Simulation summary

crystal  case  functional  remark  ionization potential [eV]
Pb₂SSe  atomically thin sheet  LDA  doubtful  4.6